## Hg2Zn4SeTe5 (space group P3m1)
BEEF-vdW results
computed band gap: 0.00 eV

## AlB2-type MoB2
HISS results
computed band gap: 0.00 eV
experimental value: band gap 0 eV (hexagonal, metallic, no gap)

## Cs2La2TeSe3 (space group P3m1), +1% biaxial strain in the (11-20) plane
DFT-r2SCAN results
computed band gap: 2.00 eV

## Cs2ReF2I4 (space group I4/mmm)
DFT-HSE06 results
computed band gap: 2.10 eV